Compound; Space group; System; Theory; Remark; Distance between the Mo-C neighbours that the load stretches most (at 15% tensile strain) [Å]; Distance between the Mo-C neighbours that the load stretches most (at 17.5% tensile strain) [Å]; Distance between the Mo-C neighbours that the load stretches most (at 20% tensile strain) [Å]; Distance between the Mo-C neighbours that the load stretches most (at 22.5% tensile strain) [Å]; Distance between the Mo-C neighbours that the load stretches most (at 25% tensile strain) [Å]; Distance between the Mo-C neighbours that the load stretches most (at 27.5% tensile strain) [Å]
Mo2C; No. 60; ζ-Fe2N-type structure (a < c < b), uniaxial tension along [001], other stresses relaxed; r2SCAN; past the first instability in r2SCAN; 2.290; 2.333; 2.362; 2.395; 2.427; 2.461